{"compound": "a-InZnO (In:Zn = 2:1)", "system": "O atom (bonded to 1 In and 3 Zn; 3.79 Å from the defect) at two interstitial H from a split H2 (charge 0; as one H on metal and a hydroxyl; the metals nearest to either H are Zn at 1.8 Å, In at 2.0 Å, Zn at 2.5 Å, In at 2.6 Å and In at 2.6 Å)", "method": "LAK on r2SCAN geometries", "remark": "such values missed their lab check; a learned potential made the glass", "¹⁷O quadrupolar coupling constant C_Q [MHz]": -2.28}
{"compound": "a-InGaO (In:Ga = 1:2)", "system": "O atom (bonded to 3 Ga at 1.81 to 1.99 Å), quenched, defect-free, sample ID 6", "method": "LAK on r2SCAN geometries", "remark": "such values missed their lab check; a learned potential made the glass", "¹⁷O quadrupolar coupling constant C_Q [MHz]": 2.92}
{"compound": "a-GaZnO (Ga:Zn = 2:1)", "system": "O atom (bonded to 3 Ga; to 3 Ga and 1 Zn without the defect; 2.28 Å from the defect) at interstitial H (charge -1; as a hydroxyl; nearest metals Ga at 2.4 Å, Zn at 2.4 Å, Zn at 2.5 Å, Ga at 3.0 Å and Ga at 3.4 Å)", "method": "HSE06 on r2SCAN geometries", "remark": "such values missed their lab check; a learned potential made the glass; metals trap two of the electrons; includes a lasting rearrangement of the glass", "¹⁷O quadrupolar coupling constant C_Q [MHz]": 4.90}
{"compound": "a-InGaO (In:Ga = 2:1)", "system": "O atom (bonded to 3 In; 3.07 Å from the defect) at interstitial H (charge +1; as a hydroxyl; nearest metals In at 2.5 Å, In at 2.5 Å, In at 2.6 Å, In at 2.9 Å and Ga at 3.0 Å)", "method": "r2SCAN", "remark": "such values missed their lab check; a learned potential made the glass", "¹⁷O quadrupolar coupling constant C_Q [MHz]": 2.71, "η (EFG)": 0.70}